Computed values

## bare α-Al2O3(0001), F atom (in C2F3O2; bonded to C, and to Al of the surface) of reacted CF3COOH (split into C2F3O2 (on Al) and H (on O)), coverage 0.73 per nm²
r2SCAN on r2SCAN+rVV10 geometries results
remark: other products may be lower
net Bader charge of the fluorine atom in the ground state: -0.69 e
q_Bader(F) with the core hole (hole charge included): 0.02 e
gain in QTAIM electron population of the adsorbate due to the core hole (exaggerates the charge transfer): 0.11

## bare monoclinic HfO2(001), F atom (in F5W; bonded to W, and to Hf of the surface; F-W 1.93 Å, F-surface Hf 2.39 Å) of reacted WF6 (split into F5OW (with O from the slab, on Hf) and F (on Hf)), coverage 0.95 per nm²
r2SCAN on r2SCAN+rVV10 geometries results
remark: the surface is metastable, as it has a lower form; other products may be lower
net Bader charge of the fluorine atom in the ground state: -0.69 e
q_Bader(F) with the core hole (hole charge included): 0.00 e
gain in QTAIM electron population of the adsorbate due to the core hole (exaggerates the charge transfer): 0.23